Compound	Symmetry	Case	Method	Remark	Result
hexagonal MoBa₃N₃	P6₃/m	-	Meep, on r²SCAN	-	WGP ER (λ = 193 nm) 22.7 dB; WGP transmittance at 193 nm 28 %
rhombohedral MgSb₂B₂F₁₄	R3	-	r²SCAN+rVV10	-	formation energy per atom -2.94 eV atom⁻¹
PtZn4	I4/m	-	DFT-r2SCAN	-	formation energy per atom -0.34 eV atom⁻¹
orthorhombic MoRbSbO₆	Ima2	temperature: 300	Boltzmann equation in r²SCAN	-	r²SCAN-calculated mean κ_ph at 300 K 1.95 W/m·K; lowest directional κ_L at 300 K (r2SCAN, phonon BTE) 1.70 W/m·K; highest-to-lowest directional ratio of lattice thermal conductivity κ_l at 300 K obtained by solving the BTE with r2SCAN force constants 1.36; average frequency-normalised phonon broadening at 300 K at the r2SCAN level 2.8 %; relative coherence contribution to the lattice thermal conductivity at 300 K (BTE, r2SCAN) 22.00 %
(1-10) triclinic In₆HgTe₄ surface	P-1	-	r²SCAN+rVV10	perhaps lowered by a distortion	surface energy per unit area 0.36 J/m²
Ca2PtInGaAs3	P-6m2	-	r²SCAN+rVV10	-	bulk modulus 68 GPa
LaInP2S6	P21	-	DFT-r2SCAN	-	formation energy per atom -0.95 eV atom⁻¹
RbTlEr4Ta2W4O24	P21	-	PBE0	-	formation energy per atom -2.76 eV atom⁻¹